DFT results

crystal, symmetry, system, method, remark, result
normal spinel MgAl2O4, -, point defect W_Mg, r2SCAN meta-GGA, this charge state isn't settled, "distance from the W atom to its nearest neighbour, O (charge -1) 1.93 Å; displacement of the W atom from the lattice site (charge -1) 0.44 Å"
HfZrO4, P-1, "W on Zr's site, an ordered alloy", r2SCAN meta-GGA, this charge state isn't settled, "distance from the W atom to its nearest neighbour, O (charge -4) 2.10 Å; displacement of the W atom from the lattice site (charge -4) 0.63 Å"
Zn2SnO4, "P4_122, no. 91", point defect W_i, HSE06 hybrid DFT, the guest may have taken a host atom's site; this charge state isn't settled, "distance from the W atom to its nearest neighbour, O (charge +6) 1.81 Å; distance from the W atom to its nearest neighbour, O (charge +5) 1.88 Å; distance from the W atom to its nearest neighbour, O (charge +4) 1.95 Å"
rhombohedral LaAlO3, -, point defect W_Al, r2SCAN meta-GGA, -, "distance from the W atom to its nearest neighbour, O (charge 0) 2.03 Å; displacement of the W atom from the lattice site (charge 0) 0.00 Å; distance from the W atom to its nearest neighbour, O (charge -1) 2.06 Å; displacement of the W atom from the lattice site (charge -1) 0.00 Å"